DFT results

| Crystal | Symmetry | Method | Remark | Net magnetic moment [μB per atom] |
|---|---|---|---|---|
| rhodium ditelluride | No. 205 | r²SCAN+rVV10 | - | 0.00 |
| CaBeSe2 | I-42d | r2SCAN | - | 0.00 |
| Ti6O | No. 163 | r2SCAN | - | 0.00 |
| Nd3Rh2Ge2 | Pbcm | r2SCAN | 4f moments left out | 0.00 |
| Bi2ScS4Br | C2/m | r²SCAN+rVV10 | - | 0.00 |
| LuSbO4 | P21/c | r2SCAN | - | 0.00 |
| Nb2Se | No. 129 | vdW-DF3-opt2 | - | 0.00 |
| NdZnSbO | P4/nmm | HSEsol | 4f moments left out | 0.00 |
| CaCuSn | P63/mmc | r2SCAN | - | 0.00 |
| CaPtSn | Pnma | r2SCAN | - | 0.00 |
| CuMg2AlSe4 | No. 121 | r²SCAN+rVV10 | - | 0.00 |
| palladous sulfate | No. 84 | r2SCAN | - | 0.00 |
| Sc9Ga3O2 | No. 164 | r2SCAN | - | 0.25 |
| Sc4NCl5 | No. 12 | vdW-DF3-opt2 | - | 0.00 |
| Sc2MnNi3 | No. 194 | r2SCAN | - | 0.59 |
| Y6WO12 | No. 148 | r2SCAN | - | 0.00 |
| Sc4Pd3Cu | No. 123 | r2SCAN | - | 0.00 |
| SrPtSn | No. 62 | r²SCAN+rVV10 | - | 0.00 |
| TiNiGa | No. 189 | r2SCAN | the magnetic order is undecided | 0.05 |
| Ca2In2SeS4 | No. 164 | HSE06+D3 | - | 0.00 |
| terbium sesquiselenide | No. 62 | r2SCAN | 4f moments left out | 0.00 |
| PbGa4O8 | C2/m | HSE06 | - | 0.00 |
| ScS2 | Immm | r2SCAN | - | 0.00 |
| beta-VTeO4 | No. 14 | r2SCAN | the magnetic order is undecided | 0.17 |
| Ni3(PO4)(P2O7) | No. 14 | HSE06 | the magnetic order is undecided | 0.00 |
| PrGeO | No. 166 | r2SCAN | 4f moments left out | 0.00 |
| Mg2Ni2Sn | No. 71 | r²SCAN+rVV10 | - | 0.00 |
| Ti8CN7 | Fm-3m | r2SCAN | - | 0.00 |
| platinum ditelluride | No. 164 | rev-vdW-DF2 | - | 0.00 |
| NaNi(SO4)F | No. 15 | r²SCAN+U | - | 0.00 |
| Nb5Se2S2 | No. 12 | r2SCAN | - | 0.00 |
| BaAg3Al5 | No. 63 | revTPSS | - | 0.00 |